Simulation summary

crystal; symmetry; functional; share of the lattice thermal conductivity that is tunnelling between modes at 300 K by the Boltzmann equation in HSE06 [%]; ratio of the best direction's lattice thermal conductivity to the worst's at 300 K by the Boltzmann equation in HSE06; lattice thermal conductivity in its worst direction at 300 K by the Boltzmann equation in HSE06 [W/(m K)]; mean width of the phonons, as a share of their frequency, at 300 K by the Boltzmann equation in HSE06 [%]; mean lattice thermal conductivity at 300 K by the Boltzmann equation in HSE06 [W/(m K)]; mean lattice thermal conductivity in HSE06 at 300 K in grains of 20 nm [W/(m K)]
Zn4Se3S; P-43m; Boltzmann equation in the hybrid HSE06; 1.88; 1.00; 16.06; 1.25; 16.06; 3.31